First-principles data

tetragonal ZnLiCsSe2 (I-4m2, #119) by MACE-MPA-0+D3(BJ) (machine-learned potential) => formation enthalpy -1.13 eV atom⁻¹
Ba2Y2LiAg3 (I4mm) by r²SCAN+SOC => formation enthalpy -0.17 eV atom⁻¹
ZnGaAlO4 (I-4) by HSE => formation enthalpy -2.20 eV atom⁻¹
trigonal ordered Rb0.5K0.5ZnSb (P-3m1, #164) by WC => formation enthalpy -0.37 eV atom⁻¹